compound; system; functional; d(Ge–Al) at the TS (bond formed) [angstrom]; d(H–N) at the TS (bond formed) [angstrom]; TS bond length of the Ge–H bond that is cleaved [angstrom]; lower limit of the transition-state imaginary frequency [cm-1]
AlN(10-10) surface without adsorbates; "reaction GeH4(g) → GeH3* + H* (dissociative adsorption; GeH3 goes to the Al atom and H to the N atom) at two top atoms that face each other across a trough (bare Al and bare N), lateral cell area of 1.23 nm²"; r²SCAN+rVV10; 3.16; 1.62; 1.71; 766